{"compound": "gas-phase ligand exchange Pt(acac)2 + AlH(CH3)2 → PtH(acac) + Al(acac)(CH3)2", "system": "acac: acetylacetonate", "method": "ωB97X-D3(BJ)", "interatomic distance R(Al-O) of the newly created bond in the second product [Å]": 1.85, "MBO of the newly formed Al–O bond in product 2": 1.34, "q_Hirshfeld(Al) in product 2 [e]": 0.50}
{"compound": "transition state of the gas-phase ligand exchange Ir(acac)(CO)2 + Al(CH3)3 → Ir(CH3)(CO)2 + Al(acac)(CH3)2", "system": "singlet path; acac: acetylacetonate", "method": "ωB97X-D3(BJ)", "length of the developing aluminum–oxygen bond [Å]": 1.90, "Al–O Mayer bond order (forming bond)": 0.50}
{"compound": "reactant complex of the gas-phase protolysis Al(CH3CH(CH3)O)(CH3)2 + HCl → Al(CH3)2Cl + CH3CH(CH3)OH", "system": "2S+1 = 1", "method": "ωB97X-D3(BJ)", "length of the Al–O bond that is cleaved in the reaction [Å]": 1.72, "Mayer bond order for the aluminum–oxygen bond that undergoes cleavage in the reaction": 1.01, "length of the H–Cl bond that is cleaved in the reaction [Å]": 1.32, "Mayer bond order for the hydrogen–chlorine bond that undergoes cleavage in the reaction": 0.89, "distance between the Al and Cl atoms that become bonded in the reaction [Å]": 4.10, "Mayer bond order for the aluminum–chlorine bond established in the course of the reaction": 0.02}
{"compound": "the product complex of the gas-phase ligand exchange Al(CH3CH(CH3)O)(CH3)2 + Zn(C2H5)2 → Al(C2H5)(CH3)2 + Zn(CH3CH(CH3)O)(C2H5)", "system": "singlet", "method": "ωB97X-D3(BJ)", "length of the Al–O bond that is cleaved in the reaction [Å]": 1.82, "Mayer bond order for the aluminum–oxygen bond that undergoes cleavage in the reaction": 0.58, "length of the Zn–C bond that is cleaved in the reaction [Å]": 3.59, "Mayer bond order for the zinc–carbon bond that undergoes cleavage in the reaction": 0.00, "distance between the Al and C atoms that become bonded in the reaction [Å]": 1.97, "Mayer bond order for the aluminum–carbon bond established in the course of the reaction": 1.02}